{"compound": "Si dangling bond (backed by two Si and one Ge) with added F near the interface of SiO2 on Si0.75Ge0.25(110) strained to Si", "system": "Si₀.₇₅Ge₀.₂₅ side of interface 2, d = 0.9 Å", "method": "r2SCAN", "remark": "one site in one model; the site was built around H, so may be tight; a lower structure may be missing; not checked against measurements", "binding energy (positive if bound) relative to interstitial F 9.5 Å into the Si0.75Ge0.25 (Fermi level at the VBM of Si0.75Ge0.25) [eV]": 2.59, "binding energy (positive if bound) relative to interstitial F 9.5 Å into the Si0.75Ge0.25 (Fermi level at mid-gap of Si0.75Ge0.25) [eV]": 2.86, "binding energy (positive if bound) relative to interstitial F 9.5 Å into the Si0.75Ge0.25 (Fermi level at the CBM of Si0.75Ge0.25) [eV]": 2.66}